{"compound": "diamond cubic silicon", "space_group": "Fd-3m", "system": "Mn on a lattice site (MnSi), charge +1, 2 unpaired electrons, no free-carrier scattering, 1e20 defects/cm³", "method": "PBEsol (partly with r²SCAN force constants) + T-matrix and Boltzmann transport", "remark": "the same calculation in r2SCAN missed its lab check on dopants that give free carriers; leaves out scattering by the defect's spin or reorientation; from a small supercell, whose images affect the defect strongly; sensitive to a small gap between the defect's levels", "avg. phonon-defect scattering rate (ΔIFC only, f = 1 THz) [ns⁻¹]": 0.34, "avg. phonon-defect scattering rate (ΔIFC only, f = 1.5 THz) [ns⁻¹]": 1.9, "avg. phonon-defect scattering rate (ΔIFC only, f = 2 THz) [ns⁻¹]": 7.4, "avg. phonon-defect scattering rate (ΔIFC only, f = 3 THz) [ns⁻¹]": 180, "avg. phonon-defect scattering rate (ΔIFC only, f = 4 THz) [ns⁻¹]": 110, "avg. phonon-defect scattering rate (ΔIFC only, f = 6 THz) [ns⁻¹]": 100}
{"compound": "Pca2_1 HfO₂ (011) slab in vacuum (8 cation layers)", "system": "polar axis c, with 3 HCl taken up on each face per 37 Å² cell", "method": "PBEsol on r²SCAN+rVV10 geometries", "remark": "not checked against measurements; it may have no barrier to the lower form; some molecules are loosely bound and turn easily; sensitive to the arrangement of H; only metastable", "vacuum level of the positively polarized surface relative to the negatively polarized surface [eV]": -0.61}
{"compound": "Rh interstitial in a-Nb₂O₅", "system": "charge -1, Fermi level at mid-gap, mean over cells' lowest sites", "method": "DD-PBE0 on r²SCAN geometries", "remark": "not checked against measurements; a learned potential made the glass; the glass settled further in some cells", "formation energy with μ_Rh set to the energy of an isolated Rh atom [eV]": -1.37}
{"compound": "CuAl", "space_group": "C2/m", "system": "H-vacancy pair (Hᵢ–V_Cu), vacancy on the 4i Cu site whose nearest neighbor is Al at 2.38 Å, cell with β = 125°", "method": "PBEsol", "remark": "not checked against measurements", "defect formation energy relative to the lowest-energy H site at the Cu-rich limit where a native defect becomes spontaneous [eV]": 0.31, "defect formation energy relative to the lowest-energy H site at the Al-rich limit where a native defect becomes spontaneous [eV]": 0.00, "formation energy relative to the most stable H site, at the midpoint of the chemical potential range [eV]": 0.08}
{"compound": "acidic hydrolysis of Si(CH₂CH₂CF₃)(CH₃)₂-OSiH₃ at the Si-O bond by H₃O⁺ in water (cluster model of a silylated oxide or low-k film)", "system": "3 further explicit waters, etchant at 1 mol/L, an alternative to the lowest path found, direct path with no adduct", "method": "LC-ωPBE-D3(BJ)/SMD//B3LYP-D4", "remark": "this method missed its lab check; probably too high, as the hydronium must stay beside the bond", "Gibbs free energy barrier at 25 °C (largest rise from the reactants or any preceding minimum) [kJ mol⁻¹]": 110.5}
{"compound": "polar orthorhombic (Pca21) HfO₂ with Al on 6.25% of the cation sites and Nb on 6.25% of the cation sites", "system": "(001) film at -2% biaxial strain, one quasi-random Hf28Al2Nb2O64 cell, uniform polarization reversal through the tetragonal structure", "method": "HSE06 on r²SCAN+rVV10 geometries", "remark": "not checked against measurements; the tetragonal structure is distorted", "ferroelectric switching energy barrier [meV per formula unit]": 71.9}
{"compound": "KNbO₃(001) thin-film capacitor (polar tetragonal P4mm phase) with Ru-terminated RuAl(001) electrodes at zero bias (short circuit)", "system": "16 cation planes thick, ending in NbO2 below and KO above, CsCl-type RuAl strained to fit the film, abrupt single-domain model, polarized away from the top interface", "method": "LDA on r²SCAN+rVV10 geometries", "remark": "not checked against measurements; the electrode is strained by up to 5.8%; sensitive to the k-mesh; carriers spilled into the film in r2SCAN+rVV10, so barriers and fields reflect a pinned band edge, not the interface", "out-of-plane internal field E_int in the film (positive if parallel to the polarization) [MV/cm]": -1.5}
{"compound": "(0001) surface of β-Si₃N₄ bearing 6.0 NH₂ and 6.0 NH per square nanometer", "system": "band of the Si-N stretch of NH2 bonded to Si (3 modes per cell) at the reacting site before the step N-H* + HfCp(NMe2)3 → N-Hf(C5H5)(NMe2)2* + HNMe2, 1.5 nm² cell", "method": "PBEsol", "remark": "not checked against measurements", "out-of-plane IR intensity per cell [km/mol]": 54}
{"compound": "Ge DB (O_3 back-bonds) with added H near the GeO₂/Ge(001) interface", "system": "3.6 Å into the amorphous GeO2 from interface 2", "method": "HSE06", "remark": "one site in one model; shallow levels aren't counted; a lower structure may be missing", "q for all E_F within the Ge band gap [e]": 0.00}
{"compound": "α-cristobalite SiO₂(101) with OSiMe3 and OH coverages of 2.4 and 2.4 nm⁻²", "system": "C atom (in a molecule with no bond to the surface; bonded to 2 H, N and C; one of 4 alike) of intact adsorbed Zr(NEtMe)4, coverage 0.61 per nm²", "method": "HSE06 ΔSCF on r²SCAN+rVV10 geometries", "remark": "not checked against measurements; one of several forms of this termination", "core-level C 1s binding-energy shift relative to C bonded to 2 H, N and C in gaseous Zr(NEtMe)4 [eV]": -0.60}
{"compound": "hydroxylated anatase TiO2(001), with 4.7 terminal OH per nm²", "system": "O atom (bonded to C and Hf, and to Ti of the surface; one of 3 alike) of intact adsorbed Hf(OMe)4, coverage 0.78 per nm²", "method": "HSE06 ΔSCF on r²SCAN+rVV10 geometries", "remark": "its lab check passed, but had no case like this; the real surface's full reconstruction is left out", "binding energy E_b of the oxygen 1s level with respect to the vacuum level of the surface without adsorbates (calibrated to one measured line) [eV]": 537.28, "O 1s binding energy shift relative to the substrate peak [eV]": 1.52}
{"compound": "wurtzite zinc oxide", "space_group": "P6₃mc", "system": "N interstitial defect (Nᵢ), charge 0, spin 1/2, about Cs symmetry, nucleus: Zn with 1 N at 1.93 Å and 3 O at 1.96 to 1.97 Å, 1.93 Å from the atom with the most spin", "method": "HSE06", "remark": "the isotropic part lacks core polarization", "principal component of A(⁶⁷Zn) with the smallest absolute value [MHz]": -24.2, "⁶⁷Zn principal hyperfine coupling constant (intermediate in magnitude) [MHz]": -25.7, "largest-magnitude principal value of the ⁶⁷Zn hyperfine tensor [MHz]": -28.4}
{"compound": "reaction Rh(C2H4)2(acac)* → Rh(C2H4)2* + acac* on Rh(111) precovered with 6.4 CH3 per nm²", "system": "1.57 nm² cell, acac: acetylacetonate", "method": "RPBE//rev-vdW-DF2", "remark": "the barrier may be too high, as the path starts above the reactants' lowest state; the saddle is mainly another motion than the bond's breaking", "TS energy vs. gas-phase reactant [eV]": 4.29}
{"compound": "isolated Ir atom adsorbed on 1L-WS₂ at +3% biaxial strain", "method": "r²SCAN+rVV10", "d(ad–S), shortest, most stable site [Å]": 2.24, "adsorption height at the most stable site, measured from the clean surface's topmost atom [Å]": 1.10, "Bader charge at the preferred adsorption site [e]": 0.15, "adatom local spin magnetic moment, magnitude, by Hirshfeld analysis at the energetically most favourable site [μB]": 0.64}
{"compound": "amorphous InGaZnO_x (In/Ga/Zn molar ratio 5/1/6)", "system": "O atom (bonded to 3 In and 1 Zn; 3.19 Å from the defect) at an O vacancy (charge 0; the missing O was bonded to 2 In and 2 Zn; nearest metals In at 1.8 Å, In at 1.9 Å, Zn at 2.0 Å, Zn at 2.6 Å and Ga at 3.7 Å)", "method": "LAK on r²SCAN geometries", "remark": "such values missed their lab check; a learned potential made the glass", "¹⁷O NMR quadrupolar coupling parameter C_Q [MHz]": -1.35}
{"compound": "Al₂Se₂Te quintuple layer of α-In₂Se₃ type (Se-Al-Te-Al-Se from the top)", "system": "in a form with sixfold metals and the middle anion off-centre, on the polar form's lattice", "method": "PBEsol", "remark": "not checked against measurements; the gap closes away from the polar form, so it's sensitive to the k-mesh", "ΔE_tot w.r.t. the polar polymorph [meV per 5-atom cell]": -98.43}